First-principles data

Q: What does LAK on r²SCAN geometries give for an O atom (bonded to 2 In and 2 Zn; 3.12 Å from the defect) at an O vacancy (charge +2; the missing O was bonded to 1 In, 1 Ga and 1 Zn; nearest metals Zn at 2.2 Å, Ga at 3.0 Å, Zn at 3.4 Å, In at 3.4 Å and Zn at 3.4 Å) in InGaZnO₄ (amorphous, low density, 5.24 g/cm³) (remark: such values missed their lab check; a learned potential made the glass; the structure isn't a minimum in HSE06; includes a lasting rearrangement of the glass)?
A: The ¹⁷O quadrupolar coupling constant C_Q is -3.24 MHz.

Q: What does HSE06-D3(BJ)//r²SCAN+rVV10 give for the reaction OH* + EtSH → SEt* + H2O (surface group's replacement) on hydroxylated monoclinic-phase HfO₂ (1̄11), OH site density 2.3 per nm² terminal plus 2.3 per nm² bridging (1.31 nm² surface cell) (remark: not checked against measurements; the barrier may be largely the molecule's release from another site)?
A: The transition-state energy relative to the adsorbed state is 0.37 eV, the transition-state energy relative to the separated reactants is -0.83 eV, the reverse reaction barrier relative to the adsorbed product state is 0.32 eV and the energetic span of the reaction path, desorption included (largest rise from any state to a later one) is 1.05 eV.

Q: What does RPBE on r²SCAN geometries give for copper in an interstitial position in tantalum boride TaB₂ in P6/mmm (remark: not checked against measurements; it pushes an atom of B off its site)?
A: The solution energy of Cu relative to bulk Cu is 5.73 eV.

Task: estimate the scalar-relativistic MP2 result for the Si–Br pair (neutral atoms, isolated) (vs. Ecm, classical scattering on the repulsive part of V(r), lowest state found) (remark: not checked against measurements).
Answer: transport cross-section σtr at E = 100 eV 3.67 Å², transport cross-section σtr at E = 300 eV 2.06 Å², transport cross-section σtr at E = 1000 eV 1.02 Å² and transport cross-section σtr at E = 3000 eV 0.470 Å²

Task: estimate the ωB97M(2)//PBE0-D3(BJ) result for the gas-phase reaction HfEt4 + NH3 → HfEt3(NH2) + C2H6 (remark: not checked against measurements; the barrier from the reactants' complex may be much higher).
Answer: Δ‡H (one step, 298 K, from separated reactants) 22.1 kJ mol⁻¹

Task: estimate the binary-encounter-Bethe (BEB) theory on Hartree-Fock orbitals with an ωB97M-V threshold result for gaseous GeEt2Cl2 (name: dichlorodiethylgermane) (remark: not checked against measurements).
Answer: total ionization cross section at an incident electron energy of 12 eV 0.256 Å², total ionization cross section at an incident electron energy of 15 eV 2.05 Å², total ionization cross section at an incident electron energy of 20 eV 6.68 Å², total ionization cross section at an incident electron energy of 30 eV 13.3 Å², total ionization cross section at an incident electron energy of 50 eV 18.8 Å² and total ionization cross section at an incident electron energy of 70 eV 19.9 Å²

Task: estimate the r2SCAN result for an O atom (bonded to 2 In and 2 Zn; 3.97 Å from the defect) at an O vacancy (charge +2; the missing O was bonded to 2 In and 1 Ga; nearest metals In at 2.0 Å, In at 2.2 Å, Ga at 2.3 Å, In at 3.6 Å and Zn at 3.8 Å) in amorphous InGaZnO_x (In/Ga/Zn molar ratio 10/1/1) (remark: not checked against measurements; a learned potential made the glass; includes a lasting rearrangement of the glass; without the cell's charged background, about 0.2 eV higher per unit of positive charge; with the core hole its sign may differ).
Answer: initial-state oxygen 1s core-electron binding energy minus its mean value in the film without defects -0.64 eV and O 1s binding energy shift without final-state effects, relative to the same atom in the absence of the defect -0.10 eV

Q: What does ωB97X-D3(BJ) give for gaseous MnOBr2⁺ (quintet, rearranged, cation of: dibromooxomanganese)?
A: The mode 1 harmonic frequency (6 modes sorted low to high) is 52 1/cm, the mode 2 harmonic frequency (6 modes sorted low to high) is 62 1/cm, the mode 3 harmonic frequency (6 modes sorted low to high) is 168 1/cm, the mode 4 harmonic frequency (6 modes sorted low to high) is 395 1/cm, the mode 5 harmonic frequency (6 modes sorted low to high) is 576 1/cm and the mode 6 harmonic frequency (6 modes sorted low to high) is 699 1/cm.

Q: What does scalar-relativistic r²SCAN give for the Be–Ge pair (neutral atoms, isolated) (spin treatment: unrestricted, state: lowest found)?
A: The number of unpaired electrons (nα − nβ) at r = 1.4 Å is 2, the number of unpaired electrons (nα − nβ) at r = 1.5 Å is 2, the number of unpaired electrons (nα − nβ) at r = 1.6 Å is 2, the number of unpaired electrons (nα − nβ) at r = 1.8 Å is 2 and the number of unpaired electrons (nα − nβ) at r = 2 Å is 2.

Q: What does r2SCAN give for an O atom (bonded to 1 In and 2 Ga; 3.01 Å from the defect) at an O vacancy holding one H (charge +1; as H on metal; the missing O was bonded to 2 In and 1 Ga; nearest metals Ga at 1.8 Å, In at 2.6 Å, In at 2.6 Å, Ga at 2.9 Å and In at 3.6 Å) in amorphous ternary oxide containing indium and gallium in a mole ratio of 3 to 1 (remark: not checked against measurements; a learned potential made the glass; without the cell's charged background, about 0.2 eV higher per unit of positive charge; with the core hole its sign may differ)?
A: The initial-state oxygen 1s core-electron binding energy minus its mean value in the film without defects is 0.17 eV and the O 1s binding energy shift without final-state effects, relative to the same atom in the absence of the defect is -0.04 eV.

Q: What does r²SCAN+rVV10 give for a short-circuited SrRuO₃/PbTiO₃/SrRuO₃ (001) capacitor with a tetragonal P4mm film and SrO-terminated electrodes (17 cation planes thick, ending in TiO2, cubic perovskite SrRuO3 strained to fit the film, abrupt single-domain model, at the interface that the polarization points toward) (remark: not checked against measurements)?
A: The d(outermost film cations–first electrode plane) is 1.93 Å, the buckling of the first electrode layer is 0.20 Å, the Bader charge summed over the near half of the electrode, per interface area is 0.33 e/nm², the average net Bader charge of the outermost O in the film is -1.29 e and the Δz_max of the film's O beyond its outermost cations is -0.13 Å.

Q: What does ωB97M-V/SMD//B3LYP-D4 give for the second intermediate in the aqueous cleavage of the Si-N bond of Si(NH2)3-NHSiH3 (a cluster model of silicon nitride) by H3PO4 (3 further explicit waters, etchant at 1 mol/L, associative path; at this point: adduct)?
A: The Wiberg bond index of the Si–N bond to the leaving group is 0.79, the partial charge on the central Si from IAO population analysis is 1.74 e, the leaving N atom charge (IAO) is -1.18 e and the new-bond Si–O Wiberg index is 0.64.

Task: estimate the rev-vdW-DF2 result for the nickel hydride Ni₂H in P3̄m1.
Answer: ω_max (no LO–TO splitting) 826 1/cm, zero-point vibrational energy 0.067 eV per atom and S_vib at 298 K per mole of formula units 62.4 J/(mol K)

Task: estimate the PBE0-D3(BJ) result for the gas-phase reaction MoF5(OiPr) → MoF5 + OiPr.
Answer: Mo-O bond distance to the departing ligand in the reactant complex 1.789 Å, total Mayer-Wiberg bond order to the leaving ligand 1.18, relaxed bond stiffness (inverse compliance) of the bond being cleaved 503 N/m, Bader charge of the leaving ligand in the reactant -0.27 e and vertical bond dissociation energy, electronic energy only 395 kJ mol⁻¹

Task: estimate the HSE06 on r²SCAN geometries result for an O atom (bonded to 1 In, 2 Ga and 1 Zn at 1.85 to 2.43 Å) in amorphous InGaZnO_x (In/Ga/Zn molar ratio 1/3/2) (defect-free, melt-quenched sample 2) (remark: such values missed their lab check; a learned potential made the glass).
Answer: ¹⁷O quadrupolar coupling constant C_Q 3.23 MHz

Q: What does r²SCAN+rVV10//rev-vdW-DF2 give for CH₃C(CH₃)NH adsorbed on the N/Ti-terminated TiN(100) surface (remark: the same calculation in rev-vdW-DF2 missed its lab check on binding energies)?
A: The harmonic free energy of adsorption at 10 Pa and 200 °C is 0.13 eV, the harmonic free energy of adsorption at 10 Pa and 300 °C is 0.38 eV and the harmonic free energy of adsorption at 10 Pa and 400 °C is 0.63 eV.